HSE06 gives nitrogen vacancy near the Al2O3/GaN(0001) interface (0.9 Å from the Al2O3/N-face GaN(000-1) interface (interface 2), on the GaN side) (remark: one site in one model; includes a wider rearrangement of the stack; the defect moves or rebonds away from this site; an unsure charge correction; this method missed its lab check) a thermodynamic charge transition level ε(+3/+1) referenced to the GaN valence band maximum of 1.38 eV.
harmonic transition-state theory on rev-vdW-DF2 gives the elementary step *HfHNF → *HfHF + *N on the Hf/N-terminated (100) facet of HfN (remark: this method missed its lab check on barriers) a log₁₀ of the forward rate constant kf (s⁻¹) at 200 °C of -20.2, a log₁₀ of the forward rate constant kf (s⁻¹) at 300 °C of -14.4, a log₁₀ of the forward rate constant kf (s⁻¹) at 400 °C of -10.4 and a common logarithm of the rate constant of the back reaction in s⁻¹ per site, at 300 °C and unit coverages of 7.7.
r2SCAN+rVV10 predicts that the 180° domain wall on (110) in polar orthorhombic (Pca21) Hf0.5Zr0.5O2 (with the tetragonal pattern kept and the polar layers in register, cations ordered in planes that alternate along c) (remark: not checked against measurements) has a polarization difference across the wall, with oxygen crossing the cation plane of 134.4 μC/cm².
HSE06 on r2SCAN+rVV10 geometries gives a free-standing (001) film of 2 cation layers cut from antipolar orthorhombic (Pbca) Hf0.5Zr0.5O2 (indexed on a 10.0 × 5.2 × 5.1 Å cell, Hf and Zr in alternate planes, bare) (remark: not checked against measurements; the film left that phase as it relaxed, and what it became depends on the search) a surface excess energy per unit area relative to the parent crystal, averaged over both sides of 1.077 J/m², an energy difference E − Em (m: bulk monoclinic P21/c phase) of 938.0 meV per cation and an absolute vacuum-level difference between the two surfaces of 0.00 eV.
RPBE predicts that BaTiO3 (P4mm) (tetragonal perovskite structure, in shear on (011) along [100], other stresses relaxed) (remark: not checked against measurements; in r2SCAN the structure is unstable, or nearly so, even before it's strained; the structure may change to another form before the highest stress; earlier instabilities weren't tested; the crystal gives way abruptly) has a critical engineering shear strain at the stress peak of 11.4 %.
r2SCAN gives a perfect crystal of fluorite NiSi2 (pulled normal to (113) at 0 K with the lateral lattice held and no shear, in its smallest cell, which allows no slip) (remark: not checked against measurements) an ideal strength in tension, taken as the highest normal stress of 25.4 GPa.
rev-vdW-DF2 gives the band of the O-H stretch of hydrogen-bonded OH bonded to Si (the higher in wavenumber of 2 such; one mode per cell) at the reacting site before the step Sn-O-H* + HfCl4 → Sn-O-HfCl3* + HCl (earlier: SnCl4 binds at O-H and loses Cl as HCl, then H2O replaces the grafted group's Cl with OH, releasing HCl (three times)) on α-cristobalite SiO2(101) surface with 4.9 single silanol groups per nm² (supercell cross-section 1.6 nm²) (remark: not checked against measurements) an IR band intensity per simulation cell (electric field along the surface normal) of 280 km/mol.
r2SCAN ΔSCF on r2SCAN+rVV10 geometries predicts that an O atom (in C5HF6O2; bonded to C, and to Sn of the surface; one of 2 alike) of reacted hexafluoroacetylacetone (enol) (split into C5HF6O2 (on Sn) and H (on O)) on bare r-SnO2(110) (rutile phase) (surface coverage 0.78 nm⁻²) (remark: its lab check passed, but had no case like this; other products may be lower) has a binding energy Eb of the oxygen 1s level with respect to the vacuum level of the surface without adsorbates (calibrated to one measured line) of 538.24 eV, an oxygen 1s core-electron binding energy shift (ΔCEBE) from the same level in the substrate of 1.30 eV, an initial-state contribution to the O 1s core-level shift relative to the substrate peak of 0.59 eV and a final-state (screening) contribution to the O 1s binding energy shift from the substrate line of 0.71 eV.
PBEsol ΔSCF on r2SCAN+rVV10 geometries gives a surface Ta atom (bonded to H and 10 Ta; level with the adsorbate-free surface's top heavy atom; one of 2 alike) beside reacted SiH2Cl2 (split into SiH (on Ta), H (on Ta) and 2 × Cl (on Ta)) on bare Ta(110) (coverage 0.81 per nm²) (remark: its lab check passed, but had no case like this; other products may be lower) a binding energy of the Ta 4f7/2 photoemission line (zero at the Fermi level, calibrated using one measured line) of 21.84 eV and a tantalum 4f7/2 core-electron binding energy shift (ΔCEBE) from the same level in the substrate of 0.27 eV.
DD-PBE0 on HSE06 geometries gives O at the C position next to Ge at the Si position in 4H-CSi (#186) (4H polytype, charge +1, spin 1/2, on the hexagonal site of C and the quasi-cubic site of Si, about Cs symmetry, nucleus: Si with 4 C at 1.87 to 1.89 Å, 2.96 Å from the atom with the most spin, mean of 2 alike) an atomic spin population (Voronoi partitioning) of 0.025 electrons.
rev-vdW-DF2 gives CO adsorbed on the Ir(111) surface with 7.8 preadsorbed CO per nm² (cell cross-section 1.03 nm^2) (remark: this method missed its lab check on clean surfaces; the layer rearranges into a higher form than its reference, and a lower one may exist) an adsorption energy E_ads (negative = bound) of -1.65 eV and a change in adsorbate binding energy from the clean surface (positive = weakened, negative = strengthened) of 0.53 eV.
r2SCAN+rVV10 gives (001)-oriented polar orthorhombic ZrO2 (space group Pca2_1) between short-circuited nitrogen-terminated MoN(0001) electrodes (MFM stack with abrupt interfaces, single-domain FE of 8 cation layers, NiAs-type MoN strained to the FE lattice, P counted from nonpolar cubic fluorite) (remark: not checked against measurements; the electrode is strained by up to 7.6%; an electrode reconstructed) an out-of-plane electric field in the film (negative when opposite to the polarization) of 10.2 MV/cm.